DFT results

14H-SiC (P3m1), biaxially strained by -2.4% in the (0001) plane by HSE06@PBE -> theoretical direct band gap 3.951 eV [experiment: unstrained SiC (cubic, F-43m): smallest direct gap 6.0 eV (300 K)]